Simulation summary

crystal & space group & theory & average volume per atom [Å³ per atom] \\
\hline
triclinic C15H10N4O2 & P-1, #2 & r2SCAN+rVV10 & 9.3 \\
Ca3La2YTe6 & C2/m & r2SCAN+rVV10 & 31.8 \\
Sc2Ni6Si & P-3m1 & r²SCAN & 12.8 \\
Y2FeRhGa4 & Amm2 & r²SCAN & 17.9 \\
BaEuCl2F2 & P4mm & r²SCAN & 21.4 \\
rhombohedral Mo4Nb3 & R-3, #148 & r²SCAN & 16.5 \\
YCo4Sb2 & P42/mnm & r²SCAN & 16.6 \\
Li2CuNiF6 & P21/c & r2SCAN+U & 10.0 \\
rhombohedral U3PbCs3Se8 & R-3m, #166 & r2SCAN+rVV10 & 35.1 \\
CsRu(SO4)2 & R-3 & r²SCAN & 15.0 \\
tetragonal AuFeLa2C & P4/mmm, #123 & r²SCAN & 21.7 \\
hexagonal Ag5Mg & P-62m, #189 & r²SCAN & 17.4 \\